[HSE06] AgCl₆Cs₂Fe double perovskite: net spin moment = 0.0 μB/atom
[PBE] Nb3V3RhGa (R3): net spin moment = 0.0 μB/atom
[r2SCAN] EuO₆SrZr₂ (#44): net spin moment = 0.7 μB/atom
[r2SCAN] Bi₂OsSc₄Sn (#123) (remark: the magnetic order is undecided): net spin moment = 0.0 μB/atom
[PBE] MgOs₂Si (#225): net spin moment = 0.0 μB/atom
[PBEsol] FeAsSe (Pmn21): net spin moment = 0.0 μB/atom
[r2SCAN] O₆Os₂Pb (#162): net spin moment = 0.0 μB/atom
[r²SCAN+U] Li₄Mo₃O₈ (#160): net spin moment = 0.0 μB/atom
[HSEsol] Ba2AsCl (R-3m): net spin moment = 0.0 μB/atom
[r2SCAN] BIr₂La (#63): net spin moment = 0.0 μB/atom
[HSE06] ClO₄Rb (#141): net spin moment = 0.0 μB/atom
[HSE06] AuBa₂BrI₄ (#12): net spin moment = 0.0 μB/atom
[r2SCAN] Ga₂Np (#191): net spin moment = 0.0 μB/atom
[HSE06] Ba₂CdH₆ (#164): net spin moment = 0.0 μB/atom
[r2SCAN] Cu₁₄La₂Pd₃ (#166): net spin moment = 0.0 μB/atom
[r²SCAN+rVV10] Cl₆FeNaRb₂ (#225): net spin moment = 0.0 μB/atom
[PBE+U] Sr2Ca2Mn3O9 (Imm2): net spin moment = 0.0 μB/atom
[r²SCAN+rVV10] N₈Rb₄S₂ (#25): net spin moment = 0.0 μB/atom
[r2SCAN] B₂O₃ (#5): net spin moment = 0.0 μB/atom
[r²SCAN+rVV10] double perovskite Cl₆Cs₂FeNa (#225): net spin moment = 0.0 μB/atom
[r²SCAN+U] ClF₂V (#136): net spin moment = 0.5 μB/atom
[PBE] Na₃Se₄V (#114): net spin moment = 0.0 μB/atom
[PBEsol] CsTc₃Te₃ (#176) (remark: the magnetic order is undecided): net spin moment = 0.3 μB/atom
[PBE] AlBeCuS₃ (#21): net spin moment = 0.0 μB/atom
[PBE] BaGd2O4 (Cmcm): net spin moment = 0.0 μB/atom
[r²SCAN+rVV10] BiClO₂Zn (#99): net spin moment = 0.0 μB/atom
[r²SCAN+rVV10] AsCl₃Sr₃ (#221): net spin moment = 0.0 μB/atom
[HSE06] cubic double perovskite Ba₂O₆OsSc: net spin moment = 0.0 μB/atom
[r2SCAN] Mg2Pd3PtCu2 (I-4m2): net spin moment = 0.0 μB/atom
[r2SCAN] Ni₂S₆Zr₃ (#146): net spin moment = 0.0 μB/atom
[r²SCAN+U] Fe₂Li₄O₉Ti₂ (#65): net spin moment = 0.0 μB/atom
[r²SCAN+rVV10] Mg₃S₂Te (#9): net spin moment = 0.0 μB/atom